At the PET-OMat-S (machine-learned potential) level, BaHfO6SrZr (Pmmm) (remark: doubtful: the cell and its end members may not have kept one structure) shows a ΔE_mix vs. P4/mmm Ba2HfZrO6 and P4/mmm Sr2HfZrO6 of 1.719 meV atom⁻¹.